Within HISS + one-dimensional multiphonon theory with HSE06 coupling, C on Si's site next to Sb on Si's site in diamond cubic Si in Fd-3m (net spin 1 μB at charge 0 and 0 μB at charge -1) (remark: such values missed their lab check badly, and real capture can be far faster) is found to have a direct multiphonon electron capture cross-section at 300 K, charge state 0 of 4.4e-15 cm².